| Formula | System | Functional | Remark | Result |
|---|---|---|---|---|
| amorphous In-Ga-Zn-O (In:Ga:Zn = 3:1:2) | In atom (bonded to 6 O; 3.95 Å from the defect) at interstitial H (charge -1; as a hydroxyl; nearest metals In at 2.3 Å, In at 2.4 Å, In at 2.4 Å, In at 2.8 Å and In at 2.9 Å) | HSE06 on r2SCAN geometries | such values missed their lab check, which had only other elements; a learned potential made the glass; it may ionize in a larger cell; metals trap two of the electrons, and in HSE06 such forms are almost never as stable as charge +1 | ¹¹⁵In quadrupolar coupling constant C_Q -242 MHz |
| InGaZnO$_{4}$ with an amorphous structure | In atom (bonded to 5 O; 3.19 Å from the defect) at an O vacancy holding one H (charge +1; as H on metal; the missing O was bonded to 1 In, 1 Ga and 1 Zn; nearest metals Zn at 2.0 Å, Ga at 2.0 Å, In at 2.5 Å, Ga at 2.7 Å and Ga at 3.1 Å) | r2SCAN | such values missed their lab check, which had only other elements; a learned potential made the glass | ¹¹⁵In quadrupolar coupling constant C_Q -217 MHz; EFG asymmetry parameter η 0.74 |
| amorphous In-Ga-Zn-O (In:Ga:Zn = 2:1:1) | In atom (bonded to 5 O; to 6 O without the defect; 3.95 Å from the defect) at interstitial H (charge -1; as a hydroxyl; nearest metals Ga at 2.4 Å, In at 2.5 Å, In at 2.6 Å, Zn at 2.7 Å and In at 3.0 Å) | LAK on r2SCAN geometries | such values missed their lab check, which had only other elements; a learned potential made the glass; it may ionize in a larger cell; metals trap two of the electrons, and in HSE06 such forms are almost never as stable as charge +1 | ¹¹⁵In quadrupolar coupling constant C_Q -143 MHz |
| amorphous In-Ga-Zn oxide (In:Ga:Zn = 1:4:1) | In atom (bonded to 6 O at 2.14 to 2.27 Å), defect-free, quenched sample 1 | r2SCAN | such values missed their lab check, which had only other elements; a learned potential made the glass | ¹¹⁵In quadrupolar coupling constant C_Q 93 MHz; EFG asymmetry parameter η 0.35 |
| amorphous In-Ga-Zn-O (In:Ga:Zn = 2:3:1) | In atom (bonded to 6 O; 3.92 Å from the defect) at an O vacancy (charge 0; the missing O was bonded to 1 In, 1 Ga and 1 Zn; nearest metals Ga at 1.4 Å, Zn at 2.0 Å, In at 2.0 Å, In at 3.3 Å and Zn at 3.4 Å) | r2SCAN | such values missed their lab check, which had only other elements; a learned potential made the glass | ¹¹⁵In quadrupolar coupling constant C_Q -223 MHz; EFG asymmetry parameter η 0.32 |
| amorphous InGaO_x (In/Ga = 3/1) | In atom (bonded to 6 O at 2.09 to 2.35 Å), pristine structure from quench run 3 | r2SCAN | such values missed their lab check, which had only other elements; a learned potential made the glass | ¹¹⁵In quadrupolar coupling constant C_Q 168 MHz; EFG asymmetry parameter η 0.81 |
| In$_{2}$O$_{3}$ with an amorphous structure | In atom (bonded to 5 O at 2.08 to 2.22 Å), pristine structure from quench run 4 | r2SCAN | such values missed their lab check, which had only other elements; a learned potential made the glass | ¹¹⁵In quadrupolar coupling constant C_Q 186 MHz; EFG asymmetry parameter η 0.62 |
| amorphous In-Ga-Zn-O (In:Ga:Zn = 10:1:1) | In atom (neighbours O at 2.06, 2.12, 2.13, 2.17 and 2.51 Å; nearest metal In at 3.12 Å; 2.24 Å from the defect) at an O vacancy (charge +2; the missing O was bonded to 4 In; nearest metals In at 2.2 Å, In at 2.5 Å, In at 2.6 Å, In at 2.6 Å and In at 3.7 Å) | HSE06 on r2SCAN geometries | such values missed their lab check, which had only other elements; a learned potential made the glass | ¹¹⁵In quadrupolar coupling constant C_Q 213 MHz; EFG asymmetry parameter η 0.48 |
| amorphous In-Ga-Zn-O (In:Ga:Zn = 1:1:4) | In atom (bonded to 5 O; 3.78 Å from the defect) at an O vacancy (charge 0; the missing O was bonded to 1 In, 1 Ga and 1 Zn; nearest metals In at 1.9 Å, Zn at 2.0 Å, Ga at 2.0 Å, Zn at 3.2 Å and Zn at 3.3 Å) | HSE06 on r2SCAN geometries | such values missed their lab check, which had only other elements; a learned potential made the glass; it may ionize in a larger cell | ¹¹⁵In quadrupolar coupling constant C_Q 346 MHz |
| amorphous In-Ga-Zn-O (In:Ga:Zn = 2:2:1) | In atom (bonded to 6 O; 2.64 Å from the defect) at interstitial H (charge +1; as a hydroxyl; nearest metals In at 2.3 Å, In at 2.6 Å, In at 2.7 Å, In at 2.7 Å and Ga at 3.0 Å) | r2SCAN | such values missed their lab check, which had only other elements; a learned potential made the glass; includes a lasting rearrangement of the glass | ¹¹⁵In quadrupolar coupling constant C_Q -163 MHz; EFG asymmetry parameter η 0.86 |
| amorphous In-Ga-Zn-O (In:Ga:Zn = 3:2:1) | In atom (bonded to 5 O; 3.66 Å from the defect) at an O vacancy (charge 0; the missing O was bonded to 2 In, 1 Ga and 1 Zn; nearest metals Zn at 1.7 Å, Ga at 1.7 Å, In at 2.6 Å, In at 3.0 Å and In at 3.7 Å) | LAK on r2SCAN geometries | such values missed their lab check, which had only other elements; a learned potential made the glass | ¹¹⁵In quadrupolar coupling constant C_Q 135 MHz |
| amorphous In-Ga-Zn-O (In:Ga:Zn = 4:2:3) | In atom (bonded to 6 O; 2.79 Å from the defect) at interstitial H (charge +1; as a hydroxyl; nearest metals Zn at 2.4 Å, Zn at 2.5 Å, Ga at 2.6 Å, In at 2.7 Å and In at 2.8 Å) | HSE06 on r2SCAN geometries | such values missed their lab check, which had only other elements; a learned potential made the glass | ¹¹⁵In quadrupolar coupling constant C_Q -82 MHz |
| amorphous In-Ga-Zn-O (In:Ga:Zn = 4:1:1) | In atom (bonded to 6 O at 2.15 to 2.27 Å), pristine structure from quench run 3 | LAK on r2SCAN geometries | such values missed their lab check, which had only other elements; a learned potential made the glass | ¹¹⁵In quadrupolar coupling constant C_Q 159 MHz |
| amorphous In-Ga-Zn-O (In:Ga:Zn = 5:1:3) | In atom (bonded to 5 O; 3.58 Å from the defect) at interstitial H (charge +1; as a hydroxyl; nearest metals In at 2.5 Å, In at 2.5 Å, In at 3.0 Å, In at 3.0 Å and In at 3.0 Å) | r2SCAN | such values missed their lab check, which had only other elements; a learned potential made the glass | ¹¹⁵In quadrupolar coupling constant C_Q 238 MHz; EFG asymmetry parameter η 0.44 |
| amorphous In-Ga-Zn-O (In:Ga:Zn = 3:1:1) | In atom (bonded to 5 O; to 6 O without the defect; 3.75 Å from the defect) at an O vacancy holding two H (charge +2; as one H on metal and a hydroxyl; the missing O was bonded to 3 In and 1 Ga; nearest metals Ga at 1.7 Å, In at 2.3 Å, In at 2.6 Å, In at 2.9 Å and In at 3.3 Å) | r2SCAN | such values missed their lab check, which had only other elements; a learned potential made the glass | ¹¹⁵In quadrupolar coupling constant C_Q 216 MHz; EFG asymmetry parameter η 0.88 |
| amorphous In-Ga-Zn-O (In:Ga:Zn = 1:1:2) | In atom (neighbours O at 2.03, 2.05, 2.05 and 2.09 Å; nearest metal In at 3.27 Å; 2.46 Å from the defect) at an O vacancy (charge +2; the missing O was bonded to 2 In and 1 Ga; nearest metals In at 2.2 Å, Ga at 2.5 Å, In at 2.5 Å, Zn at 3.4 Å and In at 3.9 Å) | r2SCAN | such values missed their lab check, which had only other elements; a learned potential made the glass; includes a lasting rearrangement of the glass | ¹¹⁵In quadrupolar coupling constant C_Q 263 MHz; EFG asymmetry parameter η 0.48 |
| amorphous In-Ga oxide (In:Ga = 1:2) | In atom (bonded to 6 O at 2.05 to 2.41 Å), defect-free, quenched sample 1 | r2SCAN | such values missed their lab check, which had only other elements; a learned potential made the glass | ¹¹⁵In quadrupolar coupling constant C_Q -328 MHz; EFG asymmetry parameter η 0.25 |
| amorphous In-Ga-Zn-O (In:Ga:Zn = 5:1:6) | In atom (bonded to 5 O; 3.23 Å from the defect) at an O vacancy holding two H (charge +2; as one H on metal and a hydroxyl; the missing O was bonded to 1 In, 1 Ga and 1 Zn; nearest metals Zn at 1.7 Å, Ga at 2.0 Å, In at 2.8 Å, Zn at 3.3 Å and Zn at 3.3 Å) | r2SCAN | such values missed their lab check, which had only other elements; a learned potential made the glass | ¹¹⁵In quadrupolar coupling constant C_Q 187 MHz; EFG asymmetry parameter η 0.49 |
| amorphous InZnO_x (In/Zn = 5/1) | In atom (bonded to 6 O; to 5 O without the defect; 3.02 Å from the defect) at an O vacancy (charge +2; the missing O was bonded to 2 In and 1 Zn; nearest metals In at 1.9 Å, Zn at 2.0 Å, In at 2.2 Å, In at 3.0 Å and In at 3.2 Å) | HSE06 on r2SCAN geometries | such values missed their lab check, which had only other elements; a learned potential made the glass; the structure isn't a minimum in HSE06; the sign means little, as η is near 1 | ¹¹⁵In quadrupolar coupling constant C_Q -225 MHz |
| amorphous In-Ga-Zn-O (In:Ga:Zn = 1:2:1) | In atom (bonded to 6 O; 3.59 Å from the defect) at interstitial H (charge -1; as H on metal; nearest metals Zn at 1.7 Å, Ga at 1.9 Å, Zn at 2.6 Å, Ga at 2.9 Å and In at 3.0 Å) | r2SCAN | such values missed their lab check, which had only other elements; a learned potential made the glass; usually not the lowest form at this charge; includes a lasting rearrangement of the glass; the sign means little, as η is near 1 | ¹¹⁵In quadrupolar coupling constant C_Q -111 MHz; EFG asymmetry parameter η 0.99 |
| amorphous InZnO_x (In/Zn = 1/1) | In atom (neighbours O at 2.07, 2.10, 2.13, 2.18 and 2.29 Å; nearest metal In at 3.13 Å; 2.34 Å from the defect) at an O vacancy (charge +2; the missing O was bonded to 4 In; nearest metals In at 1.8 Å, In at 2.3 Å, In at 2.7 Å, In at 2.7 Å and In at 3.4 Å) | LAK on r2SCAN geometries | such values missed their lab check, which had only other elements; a learned potential made the glass; the structure isn't a minimum in HSE06; includes a lasting rearrangement of the glass | ¹¹⁵In quadrupolar coupling constant C_Q -174 MHz; EFG asymmetry parameter η 0.52 |
| amorphous In-Ga oxide (In:Ga = 1:1) | In atom (bonded to 6 O at 2.10 to 2.36 Å), defect-free, quenched sample 4 | r2SCAN | such values missed their lab check, which had only other elements; a learned potential made the glass | ¹¹⁵In quadrupolar coupling constant C_Q -179 MHz; EFG asymmetry parameter η 0.29 |
| amorphous InZnO_x (In/Zn = 1/3) | In atom (bonded to 6 O at 2.12 to 2.40 Å), pristine structure from quench run 1 | HSE06 on r2SCAN geometries | such values missed their lab check, which had only other elements; a learned potential made the glass | ¹¹⁵In quadrupolar coupling constant C_Q -240 MHz |